Computed values

Calculations on calcite-type AlBO3 (space group R-3c) (ion: H, by: interstitial, directions: 3) with r2SCAN (on a learned potential's structures, which DFT didn't relax again where its forces were small, with any size correction from that potential's own relaxations) yield a migration barrier for interstitial H in all three directions of 1.14 eV. With r2SCAN+U (on a learned potential's structures, which DFT didn't relax again where its forces were small, with any size correction from that potential's own relaxations), we obtain for tetragonal GeO₄V (space group I4₁md) a migration barrier for interstitial H in all three directions of 1.36 eV. Calculations on B₂O₃-I (ion: H, by: interstitial, directions: 3) with r2SCAN (on a learned potential's structures, which DFT didn't relax again where its forces were small, with any size correction from that potential's own relaxations) yield a migration barrier for interstitial H in all three directions of 0.55 eV.